{"formula": "RhCl(CO)2 adsorbed on Cl-precovered Rh(111) with 3.0 Cl atoms per nm²", "case": "1.01 nm² cell", "xc": "RPBE//rev-vdW-DF2", "remark": "the same calculation in rev-vdW-DF2 missed its lab check on clean surfaces", "adsorption energy (negative if bound) [eV]": -1.64, "change in adsorption energy from the clean surface (positive if weaker) [eV]": 0.28}
{"formula": "acetylacetone (enol) adsorbed on fluorinated rutile SnO2(110), with 4.7 terminal F and 4.7 bridging F per nm²", "case": "coverage 0.78 per nm², intact", "xc": "rev-vdW-DF2//r²SCAN+rVV10", "remark": "not checked against measurements; depends on the slab's thickness", "adsorption energy (negative if bound) [eV]": -0.76}
{"formula": "TiF4-adsorbed α-quartz SiO2 (0001) surface, 9.7 geminal silanol groups/nm²", "case": "coverage 0.70 per nm², intact", "xc": "RPBE-D3//r²SCAN+rVV10", "remark": "the same calculation in r2SCAN+rVV10 missed its lab check", "adsorption energy (negative if bound) [eV]": -0.41}
{"formula": "C2H6 adsorbed on silicon (100)-(2×1) with one OH and one H on every dimer, the OH groups lined up on the same side of the row", "case": "coverage 0.85 per nm², intact", "xc": "r²SCAN+rVV10", "remark": "not checked against measurements", "adsorption energy (negative if bound) [eV]": -0.20}
{"formula": "MoCl5 on O-terminated TiN(111), with 1 ML O in the next-layer N sites and 1/3 of the O atoms capped by H", "case": "coverage 1.08 per nm², intact", "xc": "r²SCAN+rVV10 in VASP", "remark": "not checked against measurements; an idealized termination; a bond of the surface opens", "adsorption energy (negative if bound) [eV]": -2.32}
{"formula": "NHNH adsorbed on the Pt(111) surface", "xc": "optB88-vdW//rev-vdW-DF2", "remark": "the same calculation in rev-vdW-DF2 missed its lab check", "adsorption energy (negative if bound) [eV]": -1.51, "formation energy (against NH3(g) and H2(g)) [eV]": 1.67}
{"formula": "HNMe2 adsorbed on hydroxylated monoclinic ZrO2(-111), with 4.5 bridging OH per nm²", "case": "coverage 0.75 per nm², intact", "xc": "RPA+rSE@PBEsol//r²SCAN+rVV10", "remark": "not checked against measurements", "adsorption energy (negative if bound) [eV]": -1.42}
{"formula": "SiH2 on F-terminated monoclinic HfO2(-111), 18.3 F per nm²", "case": "coverage 0.76 per nm², intact", "xc": "HSE06-D3//r²SCAN+rVV10", "remark": "not checked against measurements; the surface is metastable, as it has a lower form; a bond of the surface opens", "adsorption energy (negative if bound) [eV]": -1.40}
{"formula": "acetylacetone (enol) adsorbed on amorphous Al2O3 with 7.2 F per nm²", "case": "coverage 0.90 per nm², intact", "xc": "rev-vdW-DF2//r²SCAN+rVV10", "remark": "not checked against measurements; one small patch, and a learned potential made the glass; the surface is metastable, as it has a lower form", "adsorption energy (negative if bound) [eV]": -1.78}
{"formula": "CH4 adsorbate on the Si termination of TiSi(210) (axis convention b < c < a)", "xc": "RPBE//rev-vdW-DF2", "remark": "the same calculation in rev-vdW-DF2 missed its lab check", "adsorption energy (negative if bound) [eV]": 0.12}
{"formula": "benzotriazole adsorbed on β-Si3N4(0001) with 6.0 NH2 and 6.0 NH per nm²", "case": "coverage 0.67 per nm², intact", "xc": "RPBE-D3//r²SCAN+rVV10", "remark": "not checked against measurements", "adsorption energy (negative if bound) [eV]": -0.80}
{"formula": "phenol adsorbed on hydroxylated anatase TiO2(001), with 4.7 terminal OH per nm²", "case": "coverage 0.78 per nm², intact", "xc": "rev-vdW-DF2//r²SCAN+rVV10", "remark": "not checked against measurements; the real surface's reconstruction is left out", "adsorption energy (negative if bound) [eV]": -0.86}